optB88-vdW//rev-vdW-DF2 run on reaction Al(CH3CH(CH2)CH3)(EtCp)* → Al(EtCp)* + CH3CH(CH2)CH3* on Al/Ru-terminated RuAl(110) (remark: the same calculation in rev-vdW-DF2 missed its lab check; an adsorbate's ring lies on the surface, and has nearly left its metal) finished: activation barrier from the adsorbed reactant = 0.61 eV
HSE06-D3(BJ)//r2SCAN+rVV10 run on MgF2(s) (space group P42/mnm), etch reaction MgF2(s) + 2 N2H4(g) → MgF2(N2H4)2(g) (remark: only r2SCAN+rVV10 has a lab check's verdict) finished: overall reaction energy per atom removed = 1.67 eV
r2SCAN-D4/SMD//B3LYP-D4 run on reaction of H3PO4 with Si(OH)2F–OSiH3 (model compound for SiO2) that cleaves the Si–O linkage in aqueous solution, 2 additional explicit H₂O, etchant at 1 mol L⁻¹, associative reaction path (remark: this method missed its lab check; the change with temperature is unreliable) finished: log10 of the Eyring rate per bond in s⁻¹ (80 °C, 1 mol/L of etchant) = 4.2, log10 of the Eyring rate per bond in s⁻¹ (160 °C, 1 mol/L of etchant) = 4.0
HISS run on zinc-blende GaP, Rh_Ga, spin state with total moment 1 μB for defect charge +1 and 0 μB for defect charge 0 (remark: the spin is unsure) finished: mass-weighted displacement ΔQ between the charge states (+1/0) = 4.15 amu^½ Å, largest displacement of an atom between the charge states (+1/0) = 0.22 Å
harmonic transition-state theory on rev-vdW-DF2 run on dissociation of adsorbed SiH3N(CH3)2 into adsorbed SiH2N(CH3)2 and H on N(CH3)2-precovered Co/Si-terminated CoSi(100) (3.4 N(CH3)2/nm²), surface cell area 1.17 nm² (remark: this method missed its lab check on clean surfaces' barriers; the layer rearranges into a higher form than its reference, and a lower one may exist; may be too fast, as any rise to the separated fragments isn't counted) finished: log10 of the reaction probability per collision from the gas (300 °C, if the layer doesn't block it) = 0.0
r2SCAN run on wurtzite GaN (space group P63mc), Cd on Ga's site next to Si on Ga's site, charge 0, C1 symmetry, local vibrational mode: the 3rd highest of 10 found about its light atoms, mainly a stretch of N-Si (remark: the defect has a further local mode, which wasn't calculated; may lie within the host's longitudinal optical band) finished: harmonic wavenumber = 770 cm-1, harmonic wavenumber (³⁰Si in place of ²⁸Si at the defect's Si) = 766 cm-1, harmonic wavenumber (¹⁵N in place of ¹⁴N at an N 1.78 Å from the defect's Si) = 756 cm-1
r2SCAN on HSE06 geometries run on 2H-AlN, (C_N–Hf_Al) defect complex, charge -1, spin 1/2, about Cs symmetry, nucleus: Al with 4 N at 1.85 to 1.90 Å, 3.2 Å from the atom with the most spin, mean of 2 alike finished: quadrupole coupling eQVzz/h of ²⁷Al = 2.21 MHz, net spin on the atom (in its Voronoi cell) = 0.008 electrons
r2SCAN-D4//ωB97X-D3(BJ) run on gas-phase reaction Cu(acac) + CH3OH → CuH(CH3O)(acac), acac: acetylacetonate (remark: the same calculation in ωB97M-V missed its lab check on activation energies) finished: activation enthalpy at 298 K (from separated reactants, singlet path) = 21.4 kJ/mol
r2SCAN+rVV10//rev-vdW-DF2 run on reaction 5 Ti(CH3)2Cp2(g) + 9 SiH2Cl2(g) → Ti5Si3(s) + 10 CpH(g) + 6 SiHCl3(g) + 10/3 CH3CH2CH3(g) + 8/3 H2(g) (remark: this method missed its lab check, putting depositions too far uphill) finished: electronic reaction energy = 1.51 eV, reaction free energy with each gas at 1 bar (200 °C) = -3.55 eV, reaction free energy with each gas at 1 bar (300 °C) = -4.64 eV, reaction free energy with each gas at 1 bar (400 °C) = -5.69 eV
r2SCAN on HSE06 geometries run on beta-Si3N4, (Mg_Si–P_Si) defect complex, charge 0, spin 1/2, about C1 symmetry, nucleus: Si with 4 N at 1.72 to 1.74 Å, 1.74 Å from the atom with the most spin, mean of 2 alike (remark: the isotropic part lacks core polarization) finished: isotropic ²⁹Si hyperfine coupling a = 27.7 MHz, axial ²⁹Si hyperfine coupling b (A∥ = a + 2b) = 0.29 MHz
r2SCAN on HSE06 geometries run on zinc-blende SiGe (space group F-43m), Hg_Si, an ordered alloy, charge -1, spin 1/2, about Cs symmetry, nucleus: Ge with 4 Si at 2.39 to 2.40 Å, 3.82 Å from the atom with the most spin (remark: sensitive to the k-mesh; the isotropic part lacks core polarization) finished: isotropic ⁷³Ge hyperfine coupling a = -7.73 MHz, axial ⁷³Ge hyperfine coupling b (A∥ = a + 2b) = -1.88 MHz
rev-vdW-DF2 run on the reaction AlI3* → AlI2* + I* on Al/Ni-terminated NiAl(110) precovered with 22.4 Ni per nm², 0.94 nm² cell (remark: this method missed its lab check on clean surfaces' barriers; no saddle was found on the path; a reactant or product has no intact minimum) finished: energy of the proposed path's top relative to the gas-phase reactant = -3.67 eV
HSE06 run on interstitial H near the interface of Al2O3 on Si(001), 0.2 Å into the amorphous Al2O3 from interface 1, the upper (001) face of Si against Al2O3, bonded to 1 O at charge +1, bonded to 1 Si at charge -1 (remark: one site in one model; includes a wider rearrangement of the stack; not converged with the cell's size; its depth differs with its charge; this method missed its lab check; includes rebonding) finished: mass-weighted displacement ΔQ between the charge states (+1/-1) = 22.7 amu^½ Å
r2SCAN run on quartz-type GeO2, (F_O–Vac_O) defect complex, most stable geometry for each charge state (remark: not checked against measurements) finished: lowest principal value of the elastic dipole (positive if it expands the crystal) (charge +1, Fermi level at the valence band top) = -4.3 eV, middle principal value of the elastic dipole (positive if it expands the crystal) (charge +1, Fermi level at the valence band top) = -4.0 eV, highest principal value of the elastic dipole (positive if it expands the crystal) (charge +1, Fermi level at the valence band top) = 1.3 eV
r2SCAN-D4/SMD//B3LYP-D4 run on Ge-O bond-breaking step in wet etching of GeO2 (modeled by the Ge(OH)3-OGe(OH)3 cluster) by liquid water, extra explicit H2O: 6, medium: pure water, mechanism: associative (remark: this method missed its lab check) finished: Gibbs energy of the product complex relative to the separated reactants (25 °C) = -2.1 kJ/mol
r2SCAN+rVV10 run on polar orthorhombic (Pca21) ZrO2 with N on 3.12% of the anion sites and compensating vacancies on 1.56% of the O sites, (111) film at +2% biaxial strain, Zr32O61N2 cell, uniform polarization reversal with the polar and spacer layers swapping roles finished: volume per cation site (at the transition state) = 34.65 Å³, computed band gap (at the transition state) = 3.4 eV
PBEsol on r2SCAN geometries run on hexagonal Re (space group P63/mmc), Sb solute (remark: the same calculation in r2SCAN missed its lab check on differences between solutes) finished: equilibrium activation energy of diffusion by vacancies, from its most stable site = 4.95 eV
PBEsol on r2SCAN geometries run on a-SiO2 (low density) containing one interstitial La atom, charge state +2, EF at midgap, averaged over the lowest-energy site of each cell (remark: not checked against measurements; the glass is a bond-switching model) finished: solution energy (against bulk La) = 0.36 eV, solution energy (against a free La atom) = -4.39 eV
RPBE on rescaled r2SCAN geometries run on Os2Al3 (space group I4/mmm), free-standing 0.66 nm thick (110) film, 3 atomic layers, 300 K, current along [1-1-1] (remark: not checked against measurements) finished: ballistic conductance per width = 5.67 G₀/nm, ballistic conductance per cross-sectional area = 0.659 ×10¹⁵ S/m², ratio to the bulk's ballistic conductance per area = 2.20, ratio to the bulk's conductivity (at the same constant relaxation time) = 2.01
ωB97X-D3(BJ) run on Pt(CH3)2F4 + Al(CH3)3 → Pt(CH3)3F3 + Al(CH3)2F ligand-exchange transition state in the gas phase, singlet-state reaction finished: Al-F distance (forming bond) = 1.82 Å, Al-F Mayer bond order (forming bond) = 0.57
LAK on r2SCAN geometries run on amorphous oxide with a metal composition of In:Ga:Zn = 3:2:1, O atom (bonded to 2 In, 1 Ga and 1 Zn; 3.94 Å from the defect) at an O vacancy holding one H (charge +1; as H on metal; the missing O was bonded to 2 In, 1 Ga and 1 Zn; nearest metals Ga at 1.8 Å, Zn at 2.1 Å, In at 2.2 Å, In at 2.5 Å and In at 3.4 Å) (remark: such values missed their lab check; a learned potential made the glass) finished: quadrupole coupling C_Q of ¹⁷O = -3.61 MHz
transition-state theory on PBEsol with r2SCAN+rVV10's prefactor run on lone Au ad-atom on Zn(0001) (remark: the same calculation in r2SCAN+rVV10 missed its lab check on barriers) finished: rate per path of hopping in the easiest direction (25 °C) = 2.4e+10 s⁻¹, rate per path of hopping in the easiest direction (100 °C) = 5.3e+10 s⁻¹
B3LYP-D4/C-PCM run on the aqueous cleavage of the Ge-H bond of Ge(SiH3)3-H (a cluster model of SiGe) by F⁻ with NH4⁺, 3 further explicit waters, etchant at 1 mol/L, its parts already together, direct path with no adduct (remark: this method missed its lab check; ωB97M-V's barriers for Ge and SiGe are far above those from measured etch rates) finished: Gibbs energy rise at 25 °C (between the two points that set ωB97M-V's barrier) = 152.2 kJ/mol
transition-state theory on PBE0-D3(BJ) on r2SCAN+rVV10 geometries run on MgSiO3 glass, one Ar atom (remark: not checked against measurements; a learned potential made the glass; uncertain by an order of magnitude or more; a real film may be far more permeable; in some cells a lower path may be missing, or one of the path's saddles is unconfirmed, so the barrier may be too low) finished: log10 of the permeability in mol/(m s Pa) (dilute gas, 25 °C, median over 5 cells) = -71.9, log10 of the permeability in mol/(m s Pa) (dilute gas, 200 °C, median over 5 cells) = -50.6, log10 of the permeability in mol/(m s Pa) (dilute gas, 400 °C, median over 5 cells) = -39.8, log10 of the permeability in mol/(m s Pa) (dilute gas, 900 °C, median over 5 cells) = -28.9